Calculated properties

When a Zn atom (bonded to 3 O and 1 H; to 4 O without the defect; 1.72 Å from the defect) at an O vacancy holding one H (charge +1; as H on metal; the missing O was bonded to 1 Ga and 3 Zn; nearest metals Ga at 1.7 Å, Zn at 2.0 Å, Zn at 2.3 Å, Zn at 2.4 Å and Zn at 3.4 Å) in amorphous Ga-Zn-O with Ga:Zn = 1:5 is calculated with r²SCAN (remark: not checked against measurements; a learned potential made the glass; without the cell's charged background, about 0.2 eV higher per unit of positive charge; with the core hole its sign may differ), the initial-state Zn 1s binding-energy shift (relative to its element's mean in the defect-free film) is 0.68 eV and the initial-state Zn 1s binding-energy shift (relative to the same atom without the defect) is 0.81 eV.
When a Zn atom (bonded to 4 O; 2.52 Å from the defect) at interstitial H (charge -1; as H on metal; nearest metals Zn at 1.6 Å, Zn at 1.7 Å, Zn at 2.4 Å, Zn at 2.5 Å and In at 3.1 Å) in amorphous In-Zn-O with In:Zn = 1:5 is calculated with r²SCAN (remark: not checked against measurements; a learned potential made the glass; usually not the lowest form at this charge; without the cell's charged background, about 0.2 eV higher per unit of positive charge; with the core hole its sign may differ), the initial-state Zn 1s binding-energy shift (relative to its element's mean in the defect-free film) is -0.04 eV and the initial-state Zn 1s binding-energy shift (relative to the same atom without the defect) is -0.13 eV.